Simulation summary

formula & theory & remark & result \\
\hline
Fddd RuAl2(001) on P63/mmc WS2(0001) & r2SCAN+rVV10 & - & work of separation W$_{sep}$ 0.672 J m-2; smallest cross-interface atomic separation 2.42 Å; interface dipole potential -0.0634 eV \\
interface of AlAsP (P fraction 0.625) with AlAsP (P fraction 0.0625) (substrate: GaAs(001)) & HSE06+SOC & - & electron barrier from AlAs$_{0.375}$P$_{0.625}$ into AlAs$_{0.9375}$P$_{0.0625}$ 0.264 eV; hole barrier from AlAs$_{0.375}$P$_{0.625}$ into AlAs$_{0.9375}$P$_{0.0625}$ -0.173 eV; theoretical band gap of AlAs$_{0.375}$P$_{0.625}$ 1.90 eV; theoretical band gap of AlAs$_{0.9375}$P$_{0.0625}$ 1.99 eV \\
interface of AlAsSb (Sb fraction 0.3125) with InAlAs (In fraction 0.6875) (substrate: InP(110)) & HSE06+SOC & - & electron barrier from AlAs$_{0.6875}$Sb$_{0.3125}$ into In$_{0.6875}$Al$_{0.3125}$As -0.544 eV; hole barrier from AlAs$_{0.6875}$Sb$_{0.3125}$ into In$_{0.6875}$Al$_{0.3125}$As -0.0186 eV; theoretical band gap of AlAs$_{0.6875}$Sb$_{0.3125}$ 1.59 eV; theoretical band gap of In$_{0.6875}$Al$_{0.3125}$As 1.02 eV \\
Tc(0001) [P6$_3$/mmc] on a Nb$_2$O$_5$(100) [C2/c] substrate & r2SCAN+rVV10 & this method failed a lab check: work of separation & work of separation W$_{sep}$ 2.04 J m-2 \\
amorphous Ta0.6Zr0.4O2.3 on 4H-SiC & dielectric-dependent PBE0 & a learned potential made the glass & theoretical E$_g$ (insulator) 5.49 eV \\
Fm-3m Li2Te(111) on F-43m AlP(110) & r2SCAN+rVV10 & - & work of separation W$_{sep}$ 0.473 J m-2; smallest cross-interface atomic separation 2.38 Å; interface dipole potential -1.63 eV \\
monolayer WS$_2$ stacked on monolayer Bi$_2$Te$_2$S & r2SCAN+rVV10 with HSE06 band edges & - & electron barrier from Bi$_2$Te$_2$S into WS$_2$ 1.11 eV \\
interface of ZnO with MgZnO (Mg fraction 0.0625) (substrate: ZnO(0001)) & HSE06+SOC & - & electron barrier from ZnO into Mg$_{0.0625}$Zn$_{0.9375}$O 0.0955 eV; theoretical band gap of ZnO 2.47 eV; theoretical band gap of Mg$_{0.0625}$Zn$_{0.9375}$O 2.61 eV \\